Computed values

Task: estimate the GGA-PBEsol result for Co substituting for Si at the coincidence interface of Si-terminated CoSi2(111) with Ti(0001) (one antisite atom per 0.86 nm², matched at 7:12 surface cells, rotated by 10.9°, Ti strained by -2.2% and -2.2%) (remark: the same calculation in r2SCAN missed its lab check; an idealized interface, with no sites tried inside the Ti; the partner has distorted; the interface was relaxed in a higher electronic state; the conductor would break within itself first).
Answer: ΔW_sep per antisite (Rice–Wang, antisite on the Ti fracture surface, negative if embrittling) 0.19 eV